ωB97M(2)//ωB97M-V gives the gas-phase reaction PH2Cl → PH + HCl (remark: not checked against measurements; the products need a change of spin) an enthalpy of activation at 298 K (one step) of 288.4 kJ mol⁻¹.
ωB97M-V gives the gas-phase reaction AsH2(NEtMe) → AsH3 + MeN=CHMe (remark: not checked against measurements) an enthalpy of activation at 298 K (one step) of 272.1 kJ mol⁻¹, a single-step Gibbs free energy barrier at 298 K and 1 bar of 272 kJ mol⁻¹, a single-step Gibbs free energy barrier at 500 K and 1 bar of 272 kJ mol⁻¹, a single-step Gibbs free energy barrier at 700 K and 1 bar of 272 kJ mol⁻¹ and an entropy of activation at 298 K and 1 bar (one step) of -1 J/(mol K).
PBE0-D3(BJ) gives the gas-phase reaction Bi(NEtMe)3 → Bi(NHMe)(NEtMe)2 + C2H4 (remark: not checked against measurements) an enthalpy of activation at 298 K (one step) of 242.3 kJ mol⁻¹ and an entropy of activation at 298 K and 1 bar (one step) of -5 J/(mol K).
PBE0-D3(BJ)//ωB97M-V gives the gas-phase reaction InCl2(NEtMe) → InCl2(NHMe) + C2H4 (remark: not checked against measurements) an enthalpy of activation at 298 K (one step) of 256.6 kJ mol⁻¹.
CCSD(T)//PBE0-D3(BJ) predicts that the gas-phase reaction Zn(OtBu)2 + HF → ZnF(OtBu) + tBuOH (remark: not checked against measurements; the saddle lies below the separated products; the reactants first form a complex; the barrier from the reactants' complex may be much higher) has an enthalpy of activation at 298 K (one step, relative to separated reactants) of -50.7 kJ mol⁻¹.
PBE0-D3(BJ)//ωB97X-D3(BJ) predicts that the gas-phase reaction Hf(CH3O)(MeCp)2(CH3) + Si(OH)(NH2)3 → Hf(OSi(NH2)3)(CH3O)(MeCp)2 + CH4 (second reactant: a molecular model of a silanol on nitride; surface modeled: silicon nitride) (remark: not checked against measurements) has an enthalpic barrier at 298 K from infinitely separated reactants along the singlet reaction path of 20.0 kJ mol⁻¹.
r²SCAN-D4//ωB97X-D3(BJ) gives the gas-phase protolysis CoCp2 + HCOOH → Co(HCOO)Cp + CpH (remark: the same calculation in ωB97M-V missed its lab check on activation energies; part of the path wasn't followed, so the barrier may be higher) a ΔH‡ for the quartet channel at T = 298 K referenced to the isolated reactants of 69.0 kJ mol⁻¹.
PBE0-D3(BJ)//ωB97X-D3(BJ) gives the gas-phase reaction Hf(CH3O)3Cp + Si(NH2)4 → Hf(NHSi(NH2)3)(CH3O)2Cp + CH3OH (second reactant: a molecular model of an amino group; surface modeled: silicon nitride) (remark: not checked against measurements; the saddle lies below the separated products; another of the model's groups binds in the highest saddle, which may lie too low) an enthalpic barrier at 298 K from infinitely separated reactants along the singlet reaction path of -6.3 kJ mol⁻¹.
ωB97M-V//ωB97X-D3(BJ) gives the gas-phase reaction Hf(CH3O)3Cp + Si(OH)(NH2)3 → Hf(OSi(NH2)3)(CH3O)2Cp + CH3OH (second reactant: a molecular model of a silanol on nitride; surface modeled: silicon nitride) (remark: not checked against measurements; the saddle lies below the separated products) an enthalpic barrier at 298 K from infinitely separated reactants along the singlet reaction path of -35.5 kJ mol⁻¹.
r²SCAN-D4//ωB97X-D3(BJ) gives the gas-phase oxidative addition of N2H4 to RhCl(PF3)2 to form Rh(NH2)2Cl(PF3)2 (remark: the same calculation in ωB97M-V missed its lab check on activation energies; a structure keeps a stray imaginary mode) a 298 K activation enthalpy for the triplet channel measured from the separated-reactant asymptote of 99.7 kJ mol⁻¹.
PBE0-D3(BJ)//ωB97X-D3(BJ) (ωB97X-V for some structures) gives the gas-phase reaction Ru(cymene) + Si(NH2)4 → RuH(NHSi(NH2)3)(cymene) (second reactant: a molecular model of an amino group; surface modeled: silicon nitride; cymene: p-cymene) (remark: not checked against measurements; another of the model's groups binds in the highest saddle, which may lie too low) a 298 K activation enthalpy for the triplet channel measured from the separated-reactant asymptote of -9.2 kJ mol⁻¹.
ωB97M-V//ωB97X-D3(BJ) gives the vapor-phase conversion of Ta(CH3)3Cl2 and SiH2Cl2 into Ta(CH3)2Cl3 and SiH2ClCH3 by exchange of ligands (remark: not checked against measurements) an enthalpic barrier at 298 K from infinitely separated reactants along the singlet reaction path of 133.6 kJ mol⁻¹.
ωB97M-V//PBE0-D3(BJ) predicts that the gas-phase reaction BCl3 + H2O → BCl2(OH) + HCl (remark: not checked against measurements; the barrier from the reactants' complex may be much higher) has an enthalpy of activation at 298 K (one step, relative to separated reactants) of 37.9 kJ mol⁻¹, a single-step Gibbs energy of the transition state relative to separated reactants at 298 K and 1 bar of 79 kJ mol⁻¹, a single-step Gibbs energy of the transition state relative to separated reactants at 500 K and 1 bar of 107 kJ mol⁻¹ and a single-step Gibbs energy of the transition state relative to separated reactants at 700 K and 1 bar of 135 kJ mol⁻¹.
ωB97M(2)//PBE0-D3(BJ) predicts that the gas-phase reaction SnMe3(NHtBu) → SnMe3(NH2) + Me2C=CH2 (remark: not checked against measurements) has an enthalpy of activation at 298 K (one step) of 268.7 kJ mol⁻¹.
PBE0-D3(BJ)//ωB97X-D3(BJ) gives the gas-phase silylation BBr3 + Si2H6 → BBr2SiH3 + SiH3Br (remark: not checked against measurements) an enthalpic barrier at 298 K from infinitely separated reactants along the singlet reaction path of 117.9 kJ mol⁻¹.
r²SCAN-D4//PBE0-D3(BJ) predicts that the gas-phase reaction ScCp3 + H2O → ScCp2(OH) + CpH (remark: not checked against measurements; the reactants first form a complex; the barrier from the reactants' complex may be much higher) has an enthalpy of activation at 298 K (one step, relative to separated reactants) of -36.2 kJ mol⁻¹.
PBE0-D3(BJ)//ωB97X-D3(BJ) predicts that the gas-phase abstraction Rh(acac)(cod) + OH → Rh(cyclo[CH2CH2CHCHCH2CHCHCH])(acac) + H2O (acac: acetylacetonate, cod: 1,5-cyclooctadiene) (remark: the same calculation in ωB97M-V missed its lab check on activation energies) has an enthalpic barrier at 298 K from infinitely separated reactants along the doublet reaction path of -32.8 kJ mol⁻¹.
PBE0-D3(BJ)//ωB97X-D3(BJ) predicts that the gas-phase protolysis MoOF4 + HCl → MoOClF3 + HF (remark: the same calculation in ωB97M-V missed its lab check on activation energies; part of the path wasn't followed, so the barrier may be higher) has an enthalpic barrier at 298 K from infinitely separated reactants along the singlet reaction path of 41.3 kJ mol⁻¹.
CCSD(T)//PBE0-D3(BJ) gives the gas-phase reaction SbBr3 + HF → SbFBr2 + HBr (remark: not checked against measurements; the barrier from the reactants' complex may be much higher) an enthalpy of activation at 298 K (one step, relative to separated reactants) of 69.5 kJ mol⁻¹.
PBE0-D3(BJ)//ωB97X-D3(BJ) gives the vapor-phase reaction of (acetylacetonato)(1,5-cyclooctadiene)rhodium with SiH2Cl2 yielding RhH(SiHCl2)(acac)(cod) (acac: acetylacetonate, cod: 1,5-cyclooctadiene) (remark: the same calculation in ωB97M-V missed its lab check on activation energies) an enthalpic barrier at 298 K from infinitely separated reactants along the singlet reaction path of 1.8 kJ mol⁻¹.
PBE0-D3(BJ)//ωB97X-D3(BJ) predicts that the gas-phase protolysis MoH2Cp2 + HCl → MoHCp2Cl + H2 (remark: the same calculation in ωB97M-V missed its lab check on activation energies) has an enthalpic barrier at 298 K from infinitely separated reactants along the singlet reaction path of 103.4 kJ mol⁻¹.
r²SCAN-D4//ωB97X-D3(BJ) gives the gas-phase silylation CoCp(CO)2 + SiH4 → Co(SiH3)(CO)2 + CpH (remark: not checked against measurements; the saddle lies below the separated products) a 298 K activation enthalpy for the triplet channel measured from the separated-reactant asymptote of 160.1 kJ mol⁻¹.
PW6B95-D3(BJ)//ωB97X-D3(BJ) predicts that the gas-phase oxidative addition RhCl(PF3) + H2O → RhH(OH)Cl(PF3) (remark: the same calculation in ωB97M-V missed its lab check on activation energies) has a 298 K activation enthalpy for the triplet channel measured from the separated-reactant asymptote of 135.6 kJ mol⁻¹.
PW6B95-D3(BJ)//ωB97X-D3(BJ) predicts that the gas-phase oxidative addition Rh(C2H4)2(acac) + SiH4 → RhH(C2H4)2(SiH3)(acac) (acac: acetylacetonate) (remark: the same calculation in ωB97M-V missed its lab check on activation energies) has an enthalpic barrier at 298 K from infinitely separated reactants along the singlet reaction path of 27.6 kJ mol⁻¹.